DFT results

At the TM level, platinum-site rhodium in tetragonal PtNi₃CuAl₃ [P4mm] (on 1 of 4 sublattice sites) (remark: doubtful: it includes the strain energy of another functional's geometry) shows a substitution energy of 0.08 eV.
At the r²SCAN+SOC level, ruthenium-site iridium in cubic Nb₆RuIn [Pm3̄] (on 1 of 4 sublattice sites) shows a substitution energy of -0.93 eV.
According to r²SCAN+D3(BJ)-ATM, Zn substituting for Mo in Mo2Ga2C [P63/mmc] (1 in 16) (remark: doubtful) has a substitution energy of 1.52 eV.
According to r²SCAN+rVV10, I substituting for S (site 6 of 7) in W4S7Te [Pm] (1 in 28) has a substitution energy of 2.60 eV.
According to PBEsol, lutetium-site strontium in cubic Ba₂LuWO₆ [Fm3̄m] (on 1 of 4 sublattice sites) has a substitution energy of 1.88 eV.
According to r2SCAN, rhodium-site cobalt in monoclinic Ru₅Rh₂Al₇ [P2/m] (on 1 of 4 sublattice sites) has a substitution energy of 1.46 eV.
At the SCAN level, tin-site antimony in tetragonal MgCo₂Sn [P4/mmm] (on 1 of 8 sublattice sites) (remark: doubtful: it includes the strain energy of another functional's geometry) shows a substitution energy of -0.02 eV.
At the HSE06 level, Pt substituting for Pd (5-fold site) in La2Pd3ZnSn4 [C222] (1 in 9) shows a substitution energy of -0.27 eV.
At the r²SCAN+D3(BJ) level, germanium-site silicon in FeB-type ZrGe (on 1 of 16 sublattice sites) (remark: doubtful: it includes the strain energy of another functional's geometry) shows a substitution energy of -0.18 eV.
According to PBEsol, niobium-site magnesium in rock-salt NbC (on 1 of 16 sublattice sites) (remark: doubtful) has a substitution energy of 2.31 eV.
At the PET-OMat-S (machine-learned potential) level, zinc-site gallium (next to 12 Zn) in cubic VZn₇ [Fm3̄m] (on 1 of 28 sublattice sites) shows a substitution energy of 0.10 eV.
According to r²SCAN+D3(BJ)-ATM, Br substituting for S (site 2 of 3) in V5S8 [C2/m] (1 in 16) has a substitution energy of 0.03 eV.
At the vdW-DF-cx level, selenium-site bromine (site 1 of 4) in triclinic KSb₂Se₄ [P1̄] (on 1 of 16 sublattice sites) (remark: doubtful: it includes the strain energy of another functional's geometry) shows a substitution energy of -0.28 eV.
According to SOGGA, sulfur-site phosphorus in orthorhombic CsCuS [Cmcm] (on 1 of 12 sublattice sites) (remark: doubtful: it includes the strain energy of another functional's geometry) has a substitution energy of 2.32 eV.
At the PET-OMAD-S (machine-learned potential) level, zinc-site indium in tetragonal AuCu₂Zn [P4/mmm] (on 1 of 8 sublattice sites) shows a substitution energy of 0.50 eV.
According to r²SCAN+rVV10, titanium-site lithium (15-fold site) in D88 Ti₅Si₃ (on 1 of 20 sublattice sites) has a substitution energy of 1.77 eV.